Simulation summary

Formula; System; Theory; Remark; Result
clean AlN(10-10) surface; etch step CH3Cl(g) → CH3 (on 1 Al and 1 N) + Cl (on 1 Al) (CH3Cl breaking its C-Cl bond), in-plane cell area of 0.93 nm²; rev-vdW-DF2//r2SCAN+rVV10; not checked against measurements; "adsorption energy before reaction (negative if bound) -0.92 eV; reaction energy (from the separated reactants to the product) -2.57 eV"
hydroxylated monoclinic HfO2(-111), with 2.3 terminal OH and 2.3 bridging OH per nm²; reaction O-H* + TaCl5 → O-TaCl4* + HCl (first ligand exchange), 1.31 nm² cell; RPBE//r2SCAN+rVV10; "not checked against measurements; other bonds change too"; "adsorption energy before reaction (negative if bound) -1.08 eV; reaction energy (from the separated reactants to the separated products) 0.16 eV; reaction energy (from the separated reactants to the adsorbed products, before desorption) 0.13 eV; desorption energy of the gaseous product 0.03 eV"
adsorbate-free Si(001)-(2×1); "reaction SbH3(g) → SbH2* + H* (dissociative adsorption; SbH2 goes to the Ge atom and H to the Si atom) at neighbouring atoms of two dimers in one row (bare Si and bare Ge), surface supercell of 2.36 nm²"; HSE06-D3(BJ)//r2SCAN+rVV10; "not checked against measurements; the adsorbed state is at another site"; adsorption energy before reaction (negative if bound) -1.24 eV
H-covered Si0.75Ge0.25(001)-2×1, strained to the lattice of Si (−1.0%); "reaction Si3H8(g) + H* → SiH3* + Si2H6(g) (exchange with a surface group; the molecule's Si atom gives one of its own H atoms to the leaving group, and takes the surface's) at a surface Si atom, 2.36 nm² cell"; HSE06-D3(BJ)//r2SCAN+rVV10; "not checked against measurements; one random arrangement of the alloy"; "adsorption energy before reaction (negative if bound) -0.67 eV; reaction energy (from the separated reactants to the separated products) -0.33 eV; reaction energy (from the separated reactants to the adsorbed products, before desorption) -0.70 eV; desorption energy of the gaseous product 0.38 eV"